DFT results

## TaIr3Al2 in P4/mmm, no. 123
GGA-PBEsol results
remark: without LO-TO splitting
highest-frequency Γ mode without LO–TO splitting: 404 cm^-1

## InGa3NAs3 in Pm, +3% biaxial strain in the (010) plane, other dimensions held
GGA-PBEsol results
remark: without LO-TO splitting
highest-frequency Γ mode without LO–TO splitting: 495 cm^-1

## PtAg3 in Pm-3m, no. 221, 4 GPa
GGA-PBEsol results
remark: without LO-TO splitting
highest-frequency Γ mode without LO–TO splitting: 201 cm^-1

## Mg3STe2 in P-3m1, no. 164
r²SCAN results
remark: without LO-TO splitting
highest-frequency Γ mode without LO–TO splitting: 307 cm^-1